Simulation summary

* tetragonal ZrRu2P2 in I4/mmm, no. 139: r2SCAN meta-GGA volume 14.6 Å³/atom
* CaCrRhO4 in Imma: r2SCAN+U volume 12.0 Å³/atom